DFT results

According to TASK, N on O's site with added H near the interface of amorphous HfO2 on amorphous In2O3 (0.6 Å into the amorphous In2O3 from interface 1) (remark: one site in one model; shallow levels aren't counted; the passivant doesn't stay bonded at the defect; includes a wider rearrangement of the stack; a more oxidized form may be more stable; its depth differs with its charge) has a stable charge state at the a-In2O3 VBM of 6 e and a stable charge state with the Fermi level at the conduction band minimum of a-In2O3 of 0.00 e.